Computed values

1. Zn₂MnI₆ [C2/m]: r2SCAN+U+rVV10 hole density-of-states effective mass 2.2 m_0, valence band effective density of states Nv at room temperature 8e+19 cm^-3, splitting between the top valence band and the next same-spin band 0.74 eV
2. C₈H₈CuN₄NaO₂Se₄ [P2₁/c]: r2SCAN+rVV10 hole density-of-states effective mass 1.6 m_0, valence band effective density of states Nv at room temperature 5.2e+19 cm^-3, ΔE(VB1–VB2) 0.04 eV
3. Cd(H₂PO₃)₂·H₂O [P1̄]: r2SCAN+rVV10 hole density-of-states effective mass 6.3 m_0, valence band effective density of states Nv at room temperature 4e+20 cm^-3, ΔE(VB1–VB2) 0.02 eV
4. C₂₄H₂₀N₂O₁₀Pb₂ [P1̄]: r2SCAN+rVV10 hole density-of-states effective mass 10 m_0, valence band effective density of states Nv at room temperature 7.9e+20 cm^-3, ΔE(VB1–VB2) 0.00 eV
5. Cs₂LiAlP₂ [Ibam]: r2SCAN+rVV10 hole density-of-states effective mass 5.0 m_0, valence band effective density of states Nv at room temperature 2.8e+20 cm^-3, ΔE(VB1–VB2) 0.33 eV
6. PbSnBr₄ [C2/m]: r2SCAN+rVV10 hole density-of-states effective mass 2.0 m_0, valence band effective density of states Nv at room temperature 7.3e+19 cm^-3, ΔE(VB1–VB2) 0.53 eV
7. SeOF [P1]: r2SCAN+rVV10 hole density-of-states effective mass 3.3 m_0, valence band effective density of states Nv at room temperature 1.5e+20 cm^-3, ΔE(VB1–VB2) 1.09 eV
8. ErBiI₆ [C2]: r2SCAN+rVV10 hole density-of-states effective mass 4.1 m_0, valence band effective density of states Nv at room temperature 2.1e+20 cm^-3, ΔE(VB1–VB2) 0.02 eV